diamond cubic silicon (Fd3̄m), Cl-Se pair (Clᵢ–Se_Si), charge 0, spin 1/2, about Cs symmetry, nucleus: Si with 4 Si at 2.35 to 2.36 Å, 4.65 Å from the atom with the most spin, mean of 2 alike by r2SCAN on HSE06 geometries (remark: probably depends on the cell's size; sensitive to the k-mesh) → Voronoi spin population of the atom 0.004 electrons
amorphous HfO₂ with a surface OH density of 6.7 nm⁻², surface Hf atom (bonded to 6 O, and to N of the adsorbate; 3.1 Å below the adsorbate-free surface's top heavy atom; one of 2 alike) beside intact adsorbed NH, surface concentration Γ = 0.84 nm⁻² by r2SCAN+rVV10 (remark: one small patch, and a learned potential made the glass; a bond of the surface opens) → min. Hf-O bond distance 2.05 Å, maximum bond distance r_max(Hf–O) 2.23 Å, Hf–N bond length to the adsorbate 2.21 Å
bare AlN(10-10), C atom (in C6H18N3Ti; bonded to 3 H and N; C-N 1.46 Å) of the adsorbed product of the step Ti(NMe2)4 → Ti(NMe2)3* + NMe2*, coverage 1.08 per nm² by r2SCAN+rVV10 (remark: the product may have lower forms) → min. C-H bond distance 1.08 Å, maximum bond distance r_max(C–H) 1.10 Å, height h above the top non-H atom of the adsorbate-free slab 2.7 Å
β-Si₃N₄(0001) with respective NH₂ and NH surface densities of 6.0 and 6.0 nm⁻², reaction N-Zr(NH2)2(NMe2)* + NH3 → N-Zr(NH2)3* + HNMe2 (co-reactant's ligand exchange; following N-H* + Zr(NMe2)4 → N-Zr(NMe2)3* + HNMe2 and then N-Zr(NMe2)3* + NH3 → N-Zr(NH2)(NMe2)2* + HNMe2 and then N-Zr(NH2)(NMe2)2* + NH3 → N-Zr(NH2)2(NMe2)* + HNMe2; the grafted Zr is bonded to one N, one NH and one NH2 of the surface), 1.50 nm² supercell by rev-vdW-DF2//r2SCAN+rVV10 (remark: not checked against measurements) → reaction energy with reactants and products at infinite separation 0.23 eV, reaction energy at the best site found, after byproduct desorption and relative to the separated reactants 0.18 eV, reaction energy from isolated reactants to adsorbed products (before desorption) -0.22 eV, energy change on desorption of the product molecule (adsorbed → gas) 0.45 eV
monoclinic ZrO₂, space group P21/c, with Mg on 6.25% and Ta on 12.5% of cation sites, unstressed, disorder represented by a single Zr₂₆Ta₄Mg₂O₆₄ quasirandom cell by r2SCAN+rVV10 (remark: not checked against measurements) → energy relative to the polar orthorhombic Pca2_1 phase -45.4 meV per formula unit
gas-phase dissociative electron attachment e⁻ + ScCp2(SiH3) → ScCp(SiH3)⁻ + Cp by ωB97M-V//ωB97X-D3(BJ) (remark: not checked against measurements; a ground state's spin is unsure) → reaction threshold energy from thermochemistry at 0 K 3.82 eV
ordered Hf₀.₅Zr₀.₅O₂ (Pc), Y-Al pair (Y_Zr–Al_Hf), polar orthorhombic phase, Hf and Zr in alternate (001) planes, charge -1, spin 1/2, about C1 symmetry, nucleus: Y with 7 O at 2.13 to 2.45 Å, part of the defect, 2.45 Å from the atom with the most spin by HSE (remark: this charge is never the stable one; the isotropic part lacks core polarization) → ⁸⁹Y principal hyperfine coupling constant (smallest in magnitude) 0.11 MHz, ⁸⁹Y HFC principal value (middle in magnitude) 1.55 MHz, ⁸⁹Y HFC principal value (largest in magnitude) 1.65 MHz
α-cristobalite SiO2(101) with 4.9 single silanols per nm², O atom (in CH3AlClO3; bonded to H and O; accepting an H bond from O, donating an H bond to O) of the adsorbed product of the step O-AlMeCl* + O3 → O-AlCl(CH2-OOOH)* (earlier: AlMe2Cl monomer binds at O-H and loses Me as CH4), coverage 0.61 per nm² by r2SCAN ΔSCF on r2SCAN+rVV10 geometries (remark: not checked against measurements; the product may have lower forms; less sure, as electrons probably drifted into a level that the hole pulls down) → O 1s binding energy shift relative to O bonded to O in gas-phase O₃ -2.30 eV, final-state contribution to the O 1s core-level shift relative to O bonded to O in gas-phase O₃ -1.86 eV